First-principles data

1. Pt2O3F2 in P-1: r²SCAN Fermi-level DOS including spin-orbit effects 0.16 per eV per atom, cohesive energy with SOC 3.80 eV/atom
2. ordered Hf0.5Ti1.5Zn in P4mm: r²SCAN unscreened Drude plasma frequency ħω_p 3.71 eV, lowest unscreened intraband plasma energy over electric-field directions 2.96 eV, lowest-energy plasmon 15.30 eV, solar absorptance of an opaque sample 45 %, daylight transmittance of a 10 nm film 17 %, spectral width of the hyperbolic regime 0.00 eV
3. Pr(HPO3)(H2PO2)·2H2O in P212121: r2SCAN+rVV10 effective electron mass in the a direction 0.85 m_e, effective mass of electrons along the crystallographic b axis 2.6 m_e
4. KSbI4 in C2/m: HSE calculated band-gap energy 2.04 eV
5. Hf3MgN in Cmcm: r²SCAN 450 nm reflectance 47 %, 550 nm reflectance 51 %, 633 nm reflectance 51 %, 650 nm reflectance 51 %
6. TaLiN2 in C2/c: r²SCAN heat of formation -1.27 eV/atom
7. SnTlLiTe2 in C2/m: r2SCAN+rVV10 effective mass of electrons along the crystallographic b axis 0.16 m_e, electron effective mass along a direction 4° from [001] 0.28 m_e, electron effective mass m* along a direction tilted 4° from the reciprocal axis a* 0.46 m_e
8. Ta4YbNa3O12 in Pm: r²SCAN O 2p electron count per atom (filled states) 5.0, normalized first moment of the occupied O 2p projected density of states about E_F -6.13 eV
9. ZnMgSr in P21/c: r²SCAN Sr 4d partial density of states at the Fermi level per eV per Sr atom 0.90, Zn 3d partial density of states at the Fermi level per eV per Zn atom 0.005
10. C8H6N2O5W in P-1: r2SCAN+rVV10 CBM effective mass 1.90 m_e
11. AcNaOSe in P4/nmm: r²SCAN energy above hull (E_hull) 16 meV/atom, cohesive energy 5.05 eV/atom, mass per unit volume 6.28 g/cc, ΔE_f with SOC -2.558 eV/atom
12. ordered ScOBr0.5Cl0.5 in Pmm2: r2SCAN+rVV10 shifted to the HSE06 gap photon energy hν at the 1 per micron onset of direct absorption 5.15 eV, calculated E_onset − E_g 0.28 eV, photon energy hν at the 10 per micron onset of direct absorption 5.28 eV, direct absorption coefficient at 589 nm 0.00 per μm, ideal solar cell efficiency η (thickness L = 0.5 μm, direct absorption) 0.0 %
13. Li2RbBr2Cl in Cmcm: r2SCAN+rVV10 main component V_zz of the EFG tensor at Cl -2.24 ×10²¹ V/m², EFG asymmetry parameter η at the Cl site 0.39, magnitude of e²qQ/h at the Cl site 4.43 MHz, frequency of the uppermost Cl NQR line 2.27 MHz
14. C7H12ClNO3S in P-1: r2SCAN+rVV10 electron effective mass at 8° from the a axis 9.8 m_e, effective mass of electrons (22° from the normal to the a–c plane) 35 m_e
15. GaCu2Mg in P63/mmc: r²SCAN elastic constant C11 194 GPa, elastic constant C12 82.6 GPa, elastic constant C13 42.6 GPa, elastic constant C33 163 GPa, elastic constant C44 56.6 GPa
16. ZnH2Cl2 in P42/mmc: r2SCAN+rVV10 energy above hull (E_hull) 6 meV/atom, cohesive energy 2.65 eV/atom, mass per unit volume 2.54 g/cc